Q: What does rigid-ion Morse (force field) give for ordered Mg0.25Zn0.75O (P3m1, trigonal) (-2% uniaxial strain along [0001])?
A: The E_strain is 1.064 meV/atom and the σ (uniaxial, tension positive) is -1.326 GPa.

Q: What does SevenNet-0 (machine-learned potential) give for SnGe2Si3N8 (Pm) (-3% uniaxial strain along [100])?
A: The E_strain is 5.419 meV/atom and the σ (uniaxial, tension positive) is -4.613 GPa.

Task: estimate the PET-OMat-S (machine-learned potential) result for BiIn2Ni6Sb (Pmm2, orthorhombic) (+1% biaxial strain in the (100) plane, other dimensions held).
Answer: E_strain 2.450 meV/atom and average of the two in-plane principal stresses (tension taken as positive) 2.364 GPa

Task: estimate the rev-vdW-DF2 result for Br2Pb (Pnma, orthorhombic) (+1% uniaxial strain along [100]).
Answer: E_strain 0.217 meV/atom and σ (uniaxial, tension positive) 0.204 GPa

Task: estimate the SCAN result for N2NbTi (P4/mmm, tetragonal) (+1.6% uniaxial strain along [001]).
Answer: E_strain 3.987 meV/atom and σ (uniaxial, tension positive) 8.119 GPa

Q: What does PET-OMat-S (machine-learned potential) give for rhombohedral Sb (R-3m) (+3.6% biaxial strain in the (0001) plane)?
A: The E_strain is 20.86 meV/atom and the average of the two in-plane principal stresses (tension taken as positive) is 2.786 GPa.

Task: estimate the SevenNet-l3i5 (machine-learned potential) result for Ruddlesden–Popper Li2Nb2O7Sr (I4/mmm, tetragonal) (+1.5% uniaxial strain along [001]).
Answer: E_strain 0.645 meV/atom and σ (uniaxial, tension positive) 1.123 GPa

Q: What does EAM (force field) give for Co5Pd (P-3m1, trigonal) (-2.4% uniaxial strain along [1-100], other dimensions held)?
A: The E_strain is 5.730 meV/atom and the σ (uniaxial, tension positive) is -6.641 GPa.

Task: estimate the PBE+D3(BJ) result for AsIn2SbSeTe5 (Pm, monoclinic) (+2% biaxial strain in the (001) plane).
Answer: E_strain 4.368 meV/atom and average of the two in-plane principal stresses (tension taken as positive) 1.180 GPa

Task: estimate the PET-MAD-S 1.6 (machine-learned potential) result for CNa2Ni2S (P4mm, tetragonal) (-2% biaxial strain in the (001) plane) (remark: doubtful: it relaxed to a cell whose proportions differ from the given one's by over 8%).
Answer: E_strain 4.721 meV/atom and average of the two in-plane principal stresses (tension taken as positive) -2.358 GPa

Q: What does rigid-ion Morse (force field) give for Mn2O6TiZr (R3, rhombohedral) (+1.5% uniaxial strain along [1-100])?
A: The E_strain is 1.780 meV/atom and the σ (uniaxial, tension positive) is 3.163 GPa.

Task: estimate the PET-MAD-S 1.6 (machine-learned potential) result for HfO2 (Pca2_1, orthorhombic) (-1% uniaxial strain along [100]).
Answer: E_strain 1.165 meV/atom and σ (uniaxial, tension positive) -3.336 GPa

Q: What does MACE-MPA-0 (machine-learned potential) give for CoCu2Ni3Sn2 (Pm, monoclinic) (+2.4% biaxial strain in the (010) plane, other dimensions held)?
A: The E_strain is 14.07 meV/atom and the average of the two in-plane principal stresses (tension taken as positive) is 6.549 GPa.

Task: estimate the RPBE result for ordered Sc0.5Al0.5N (P4/mmm, tetragonal) (-2% uniaxial strain along [100]).
Answer: E_strain 5.568 meV/atom and σ (uniaxial, tension positive) -8.478 GPa

Task: estimate the PBE+rVV10L result for 2H-S2Sn (P-3m1, trigonal) (-1% uniaxial strain along [11-20]).
Answer: E_strain 0.833 meV/atom and σ (uniaxial, tension positive) -1.142 GPa

Task: estimate the LDA result for ordered Sn0.25Si0.25Ge0.5 (P-4m2, tetragonal) (-2% uniaxial strain along [100]).
Answer: E_strain 3.550 meV/atom and σ (uniaxial, tension positive) -2.260 GPa

Q: What does PET-OMAD-S+D3(BJ) (machine-learned potential) give for ordered Hf0.75Zr0.25O2 (Pmm2, orthorhombic) (+2.25% biaxial strain in the (100) plane)?
A: The E_strain is 9.866 meV/atom and the average of the two in-plane principal stresses (tension taken as positive) is 6.250 GPa.

Q: What does PET-OMat-S (machine-learned potential) give for MnNi (Amm2, orthorhombic) (+3% uniaxial strain along [010], other dimensions held)?
A: The E_strain is 4.190 meV/atom and the σ (uniaxial, tension positive) is 3.607 GPa.

Task: estimate the PET-MAD-S 1.6 (machine-learned potential) result for ordered AlP0.5As0.5 (R3m, rhombohedral) (+0.5% biaxial strain in the (0001) plane).
Answer: E_strain 0.602 meV/atom and average of the two in-plane principal stresses (tension taken as positive) 0.849 GPa

Task: estimate the PET-OMat-S (machine-learned potential) result for O4TiV (P-42_1m, tetragonal) (-2% uniaxial strain along [001]).
Answer: E_strain 3.662 meV/atom and σ (uniaxial, tension positive) -5.755 GPa

Task: estimate the SevenNet-l3i5+D3(BJ) (machine-learned potential) result for InY2AlN4 (P-4m2) (-1% uniaxial strain along [100]).
Answer: E_strain 0.338 meV/atom and σ (uniaxial, tension positive) -0.724 GPa

Q: What does SevenNet-0 (machine-learned potential) give for NbNiSi (F-43m) (-2.25% biaxial strain in the (111) plane)?
A: The E_strain is 5.168 meV/atom and the average of the two in-plane principal stresses (tension taken as positive) is -2.653 GPa.

Task: estimate the SevenNet-l3i5 (machine-learned potential) result for C6Si5Sn (Cm, monoclinic) (-3% biaxial strain in the (001) plane, other dimensions held).
Answer: E_strain 34.37 meV/atom and average of the two in-plane principal stresses (tension taken as positive) -17.38 GPa

Task: estimate the PET-OMat-S (machine-learned potential) result for GaAlPSb (R3m) (-1.5% biaxial strain in the (10-10) plane).
Answer: E_strain 4.583 meV/atom and average of the two in-plane principal stresses (tension taken as positive) -1.948 GPa